According to r2SCAN+rVV10, the reaction La-O + NH3 → La-NH2 + H-O of one molecule with one La-O bond in a-LaAlO3 (pre-reaction complex at one 2.28 Å bond chosen for its low TS energy, attacked La coordinated by 6 O, leaving O by 3 La at 103° and 114° to that bond) (remark: a learned potential made the glass; other bonds change too) has a Bader charge of the attacked La of 2.11 e, a Bader charge of the leaving O of -1.34 e, a Bader charge of the molecule's N of -1.47 e and a Bader charge of the transferred H of 0.44 e.

According to r2SCAN+rVV10, the reaction La-O + H2O → La-OH + H-O of one molecule with one La-O bond in amorphous La2Si2O7 (at one 2.75 Å bond picked for a low transition state, with the attacked La bonded to 8 O, and the leaving O to 1 Si and 2 La at angles of 92° and 98° to the bond, before the molecule comes) (remark: a learned potential made the glass) has a Bader charge of the attacked La of 2.21 e and a Bader charge of the leaving O of -1.56 e.